DFT results

formula  method  remark  result
Fm-3m LiBr(100) on Fm-3m SrSe(100)  r²SCAN+rVV10  -  work of separation 0.303 J/m²; shortest distance across 2.57 Å; interface dipole 0.207 eV
Li(110) grown on Nb3B4(001)  r²SCAN+rVV10  -  work of separation 2.14 J/m²; shortest distance across 2.36 Å; contact potential -0.812 eV
Ba2PbO4(110) grown on SnO2(101)  r²SCAN+rVV10  -  work of separation 1.71 J/m²; shortest distance across 2.03 Å; interface dipole -2.06 eV
Pm-3m TlCl(100) on I-4 Cu2ZnSnS4(100)  r²SCAN+rVV10  -  work of separation 0.360 J/m²; shortest distance across 2.45 Å; interface dipole -1.12 eV
Li(100) grown on CoPt(101), fit 3  r²SCAN+rVV10  -  work of separation 2.45 J/m²; shortest distance across 2.47 Å; contact potential -2.10 eV
Ni(111) on Bi2O3(−101) (bismite structure)  r²SCAN+rVV10  this method failed a lab check: a work of adhesion's change between two substrates  work of separation 1.12 J/m²; work of adhesion (at most twice the metal's surface energy) 1.12 J/m²; contact angle 123 degrees
ZrC(100) grown on polar orthorhombic ZrO2(100)  r²SCAN+rVV10  this method failed a lab check: work of separation  work of separation 1.90 J/m²
Fm-3m Ag(111) on F-43m ScNiSb(110), fit 3  r²SCAN+rVV10  this method failed a lab check: work of separation  work of separation 1.88 J/m²
P4/mbm Mo3B2(100) on I4/mcm TiSb2(110)  r²SCAN+rVV10  -  work of separation 3.41 J/m²; shortest distance across 2.26 Å; contact potential -1.02 eV
hexagonal CdS(11-20) grown on CdTe(110)  r²SCAN+rVV10  -  work of separation 0.216 J/m²; shortest distance across 2.61 Å; interface dipole 0.117 eV
PbS(110) grown on BaI2(101)  r²SCAN+rVV10  -  work of separation 0.458 J/m²; shortest distance across 3.04 Å; interface dipole -0.421 eV
Ru(0001) on CaO(110) (rock salt structure)  r²SCAN+rVV10  this method failed a lab check: a work of adhesion's change between two substrates  work of separation 1.71 J/m²; work of adhesion (at most twice the metal's surface energy) 1.71 J/m²; contact angle 118 degrees